Computed values

crystal, symmetry, case, theory, remark, result
Sr3Mg2Au3Sn, Amm2, "(110) surface, 8.2 Å film", HSE03, -, work function 2.90 eV
tetragonal TiNbAl2, No. 123, "tantalum atom occupying a niobium lattice site, sublattice concentration 1/8", optPBE-vdW, -, density of states within about 0.4 eV of the Fermi level 0.636 states/eV per atom
rhombohedral PbHfO3, No. 160, "neutral lead vacancy, relative to the pure elements, supercell of 35 atoms", LAK, doubtful: it includes the strain energy of another functional's geometry, formation energy 5.47 eV
TiWNi2Si2, P21/m, "Cu substituting for Ni (site 2 of 2), 1 in 8", PET-OMat-S (machine-learned potential), -, substitution energy 0.97 eV